formula & space group & functional & result \\
\hline
B3 BeS & - & the study of doping limits (r2SCAN, against HSE06's band edges) & n-type doping limit below the conduction-band bottom 0.09 eV \\
Cu1 Ga1 Te4 Zn2 & I-42m & the study of doping limits (r2SCAN, against HSE06's band edges) & n-type doping limit below the conduction-band bottom 0.824 eV; p-type doping limit above the valence-band top 0.08 eV \\
Al4 As4 Cd1 Se1 & R3m & the study of doping limits (r2SCAN, against HSE06's band edges) & n-type doping limit below the conduction-band bottom 0.374 eV; p-type doping limit above the valence-band top 0.50 eV \\
Pr1 S3 Si1 & P2$_1$/c & the study of doping limits (r2SCAN, against HSE06's band edges) & n-type doping limit below the conduction-band bottom 0.71 eV \\
orthorhombic inverse perovskite Sr$_3$SiO & - & the study of doping limits (r2SCAN, against HSE06's band edges) & n-type doping limit below the conduction-band bottom -0.46 eV; p-type doping limit above the valence-band top -0.43 eV \\
BaIn2P2 & P21/m & the study of doping limits (r2SCAN+rVV10, against HSE06's band edges) & n-type doping limit below the conduction-band bottom -0.34 eV; p-type doping limit above the valence-band top -0.56 eV \\
Ga2 Te3 & Cc & the study of doping limits (r2SCAN, against HSE06's band edges) & n-type doping limit below the conduction-band bottom 0.17 eV; p-type doping limit above the valence-band top -0.19 eV \\
NaAlTe2 & I4/mcm & the study of doping limits (r2SCAN+rVV10, against HSE06's band edges) & n-type doping limit below the conduction-band bottom 0.62 eV; p-type doping limit above the valence-band top -0.31 eV; lower doping limit -0.31 eV \\
Cu1 K1 Se4 & P2$_1$2$_1$2$_1$ & the study of doping limits (r2SCAN+rVV10, against HSE06's band edges) & n-type doping limit below the conduction-band bottom 0.42 eV; p-type doping limit above the valence-band top -0.23 eV \\
Cd1 Hg1 Mg2 S4 & I-42m & the study of doping limits (r2SCAN+rVV10, against HSE06's band edges) & n-type doping limit below the conduction-band bottom -0.01 eV; p-type doping limit above the valence-band top 0.38 eV; lower doping limit -0.01 eV \\
ReP3 & Pnma & the study of doping limits (r2SCAN, against HSE06's band edges) & n-type doping limit below the conduction-band bottom -0.41 eV; p-type doping limit above the valence-band top -1.20 eV \\
Ag1 Cu2 P1 Se4 & I-42m & the study of doping limits (r2SCAN, against HSE06's band edges) & n-type doping limit below the conduction-band bottom 0.81 eV; p-type doping limit above the valence-band top -0.75 eV \\